Simulation summary

With HSE06, we obtain for Cu2CdGeSe4 [I-4] (on the lattice of Cu2ZnGeSe4) a theoretical band gap of 1.20 eV. In the lab, unstrained Cu2CdGeSe4 (α, stannite type, I-42m) shows a band gap of 1.2 eV. With rVV10, we obtain for LiPbRhTi [F-43m] a Poisson's ratio (Hill average) of 0.349, a longitudinal speed of sound in a polycrystal of 4.209 km/s, a transverse speed of sound in a polycrystal of 2.029 km/s and an elastic Debye temperature of 265.6 K.